{"compound": "SrLaAuGe", "space_group": "F-43m", "system": "Al substituting for Ge, 1 in 8", "method": "HSE06", "density of states within about 0.4 eV of the Fermi level [states/eV per atom]": 0.225}
{"compound": "Pd7CuAs2", "space_group": "I4/mmm", "method": "MS-B86bl", "density of states within about 0.4 eV of the Fermi level [states/eV per atom]": 0.494}
{"compound": "MgYCu", "space_group": "No. 189", "system": "yttrium-site lutetium (Lu(Y)), doped with 5.56% lutetium", "method": "OFR2", "density of states within about 0.4 eV of the Fermi level [states/eV per atom]": 0.838}
{"compound": "TiPt₂SSe₅", "space_group": "No. 156", "system": "neutral platinum vacancy (V(Pt)) (next to 6 Se), periodic cell with 36 atoms", "method": "r2SCAN+D3(BJ)", "density of states within about 0.4 eV of the Fermi level [states/eV per atom]": 0.260}
{"compound": "Mg₃Pt₂Au", "space_group": "No. 123", "system": "neutral platinum vacancy (V(Pt)), periodic cell with 54 atoms", "method": "rMS-RPBEl", "density of states within about 0.4 eV of the Fermi level [states/eV per atom]": 0.260}
{"compound": "HfTi₂VN₄", "space_group": "No. 99", "system": "nitrogen-site oxygen (O(N)) (next to 1 Hf and 5 Ti), site fraction 1/16", "method": "PBEsol", "density of states within about 0.4 eV of the Fermi level [states/eV per atom]": 0.539}
{"compound": "BaPdRhGe₂", "space_group": "No. 119", "system": "palladium-site gold (Au(Pd)), site fraction 1/5", "method": "SG4", "density of states within about 0.4 eV of the Fermi level [states/eV per atom]": 0.656}
{"compound": "barium disilicide (BaSi₂)", "space_group": "No. 191", "method": "HSE06", "density of states within about 0.4 eV of the Fermi level [states/eV per atom]": 0.437}
{"compound": "Mg₃Rh₃Bi", "space_group": "No. 166", "system": "neutral bismuth-on-magnesium antisite defect (Bi(Mg)), periodic cell with 28 atoms", "method": "PBEsol", "density of states within about 0.4 eV of the Fermi level [states/eV per atom]": 0.495}
{"compound": "Ta2Ru3IrAl2", "space_group": "P4mm", "system": "neutral Ta vacancy (8-fold site), 32-atom cell", "method": "r2SCAN", "density of states within about 0.4 eV of the Fermi level [states/eV per atom]": 0.410}
{"compound": "TaIrSi", "space_group": "Pnma", "method": "optPBE-vdW", "density of states within about 0.4 eV of the Fermi level [states/eV per atom]": 0.316}
{"compound": "Fe₁₁CoB₄", "space_group": "No. 6", "method": "PBEsol", "density of states within about 0.4 eV of the Fermi level [states/eV per atom]": 0.987, "spin polarisation near the Fermi level [%]": -6.20, "largest spin moment on one atom [μB]": 2.179, "energy of mixing from Fe3B and Co3B in the Pnma structure [meV/atom]": 3.252}
{"compound": "Mg₃RuPd₂Sn₃", "space_group": "No. 189", "system": "tin-site gallium (Ga(Sn)), site fraction 1/9", "method": "r2SCAN", "density of states within about 0.4 eV of the Fermi level [states/eV per atom]": 0.389}
{"compound": "Ti₃Pt₅", "space_group": "No. 123", "system": "neutral platinum vacancy (V(Pt)) (next to 5 Pt and 5 Ti), periodic cell with 32 atoms", "method": "PBEsol", "density of states within about 0.4 eV of the Fermi level [states/eV per atom]": 0.640}
{"compound": "Ba2YZrO6", "space_group": "C2/m", "system": "neutral Zr-on-Ba antisite, 30-atom cell", "method": "TASK", "density of states within about 0.4 eV of the Fermi level [states/eV per atom]": 0.579}
{"compound": "SrCa2Mg9", "space_group": "R-3m", "system": "neutral Sr-on-Mg antisite (site 2 of 3), 48-atom cell", "method": "SG4", "density of states within about 0.4 eV of the Fermi level [states/eV per atom]": 0.629}